r2SCAN on r2SCAN+rVV10 geometries predicts that a Cl atom (bonded to Si; accepting 2 H bonds from O) of intact adsorbed Si2Cl6 on β-Si3N4 (0001) facet functionalized with OH at 6.0/nm² and NH at 6.0/nm² (areal coverage of 0.67 per square nanometer) (remark: the surface is metastable, as it has a lower form; partly dissociated, with a bond stretched by over 18%; a bond of the surface opens) has a Bader atomic charge q(Cl) in the electronic ground state of -0.72 e, a Bader charge on Cl in the core-hole state, including the charge of the hole of 0.00 e and an increase in the adsorbate's Bader electron population with the core hole (an overestimate of the charge transfer) of 0.14.

r2SCAN meta-GGA gives the bound Cl–vacancy pair, with the vacancy on the Ru site, in RuTi in Pm-3m (Cl coordinated by 4 Ti and 1 Ru) a Bader charge on Cl of -0.91 e and a QTAIM atomic basin volume of Cl of 15.8 Å³.

r2SCAN meta-GGA gives one chlorine atom introduced into the amorphous Ti35Al15N50 structure (in one cell, at the highest saddle of the easiest endless path, with nearby atoms Al 2.14, Ti 2.32, Ti 2.36, Ti 2.63 Å away) (remark: a learned potential made the glass) a Cl Bader charge of -0.95 e, an approximate volume change per added Cl atom of 22.3 Å³ and a maximum host-atom displacement d_max (found for nitrogen) of 0.91 Å.

r2SCAN on r2SCAN+rVV10 geometries predicts that a Cl atom (bonded to Ge) of intact adsorbed GeCl4 on pristine (010) facet of Pnma NiSi (smallest lattice constant b) (areal coverage of 0.89 per square nanometer) (remark: the thin slab distorts; the surface is metastable, as it has a lower form; partly dissociated, with a bond stretched by over 18%; at best metastable, as a reacted form is lower) has a Bader atomic charge q(Cl) in the electronic ground state of -0.49 e.

r2SCAN on r2SCAN+rVV10 geometries gives a Cl atom (bonded to Al of the surface) of reacted Cl2 (split into Cl (on Al) and Cl (on N)) on bare AlN(10-10) (coverage 1.08 per nm²) (remark: other products may be lower) a Bader atomic charge q(Cl) in the electronic ground state of -0.82 e, a Bader charge on Cl in the core-hole state, including the charge of the hole of 0.01 e and an increase in the adsorbate's Bader electron population with the core hole (an overestimate of the charge transfer) of 0.16.

r2SCAN on r2SCAN+rVV10 geometries gives a Cl atom (in Cl3Si; bonded to Si; one of 2 alike) of reacted Si2Cl6 (split into Cl3Si (on Pd), 2 × Cl (on Pd) and ClSi (on Pd)) on bare (111)-oriented palladium surface (areal coverage of 0.95 per square nanometer) (remark: other products may be lower) a Bader atomic charge q(Cl) in the electronic ground state of -0.70 e, a Bader charge on Cl in the core-hole state, including the charge of the hole of -0.04 e and an increase in the adsorbate's Bader electron population with the core hole (an overestimate of the charge transfer) of 0.68.

r2SCAN on r2SCAN+rVV10 geometries predicts that a Cl atom (bonded to Si and Co of the surface) of reacted MoOCl4 (split into Cl2MoO (on Co and Si), Cl (on Si) and Cl (on Co and Si)) on clean CoSi2(111) surface with Si–Co–Si trilayer termination (areal coverage of 0.91 per square nanometer) (remark: other products may be lower) has a Bader atomic charge q(Cl) in the electronic ground state of -0.66 e, a Bader charge on Cl in the core-hole state, including the charge of the hole of -0.09 e and an increase in the adsorbate's Bader electron population with the core hole (an overestimate of the charge transfer) of 0.53.

r2SCAN on r2SCAN+rVV10 geometries predicts that a surface Cl atom (bonded to Si; 3.3 Å above the adsorbate-free surface's top heavy atom) beside reacted ClF3 (split into Cl (on Si), 2 × F (on Si) and Cl2FSi (with Cl2Si from the slab, with no bond to the surface)) on (111) face of silicon whose topmost atoms each carry a single chlorine atom (areal coverage of 0.87 per square nanometer) (remark: other products may be lower) has a Bader atomic charge q(Cl) in the electronic ground state of -0.73 e and a Bader charge on Cl in the core-hole state, including the charge of the hole of 0.07 e.

r2SCAN meta-GGA gives migration of the chlorine interstitial in Hf (hafnium metal) in P63/mmc (at the top of the highest barrier on the 3D diffusion pathway, 6 Hf neighboring Cl) a Bader charge on Cl of -1.19 e and a QTAIM atomic basin volume of Cl of 17.8 Å³.

r2SCAN meta-GGA predicts that interstitial Cl in Ti2CN in I41/amd (most stable site, Cl takes a site of C and pushes that atom out, Cl next to 6 Ti and 8 N and 1 C, host C displaced off the lattice sites) has a Bader charge on Cl of -0.86 e and a QTAIM atomic basin volume of Cl of 15.4 Å³.

r2SCAN on r2SCAN+rVV10 geometries gives a Cl atom (bonded to Hf, and to Zn of the surface) of intact adsorbed HfCl4 on fluorinated wurtzite ZnO(10-10), with 11.9 F per nm² (coverage 0.75 per nm²) (remark: the surface is metastable, as it has a lower form; at best metastable, as a reacted form is lower; a bond of the surface opens) a Bader atomic charge q(Cl) in the electronic ground state of -0.60 e, a Bader charge on Cl in the core-hole state, including the charge of the hole of 0.06 e and an increase in the adsorbate's Bader electron population with the core hole (an overestimate of the charge transfer) of 0.21.